We ran LDA on HfNb3 (P-6m2) and found that its lowest optical phonon at the zone centre (negative if imaginary) is -93.78 cm⁻¹. We ran SevenNet-0 (machine-learned potential) on Pb2ZrSnO6 (I4/m) and found that its lowest optical phonon at the zone centre (negative if imaginary) is -83.92 cm⁻¹. We ran GGA-PBEsol on SnSi₂O₆ (C2/c, No. 15) ((100) in-plane biaxial strain of +1%) and found that its lowest optical phonon at the zone centre (negative if imaginary) is 119.0 cm⁻¹, its mean electronic relative permittivity is 3.099 and its long-wavelength refractive index (mean over directions) is 1.760. We ran LDA on PbO (lead(II) oxide) (P4/nmm, No. 129) (in the SnO lattice) and found that its lowest optical phonon at the zone centre (negative if imaginary) is 100.6 cm⁻¹. When Cu5In4Sn (Cm) is calculated with PET-OMat-S (machine-learned potential), the lowest optical phonon at the zone centre (negative if imaginary) is 32.27 cm⁻¹. We ran PET-OMat-S (machine-learned potential) on HfSiO₄ (hafnium silicate) (I4₁/amd, No. 141) ([100]–[001] shear strain: +1.12%) and found that its lowest optical phonon at the zone centre (negative if imaginary) is 144.7 cm⁻¹. When L12 Cu₃Au is calculated with GGA-PBEsol, the lowest optical phonon at the zone centre (negative if imaginary) is 126.6 cm⁻¹. When ordered Nb₀.₅Ta₀.₅Mo (Fm3̄m, No. 225) is calculated with GGA-PBEsol, the lowest optical phonon at the zone centre (negative if imaginary) is 190.5 cm⁻¹.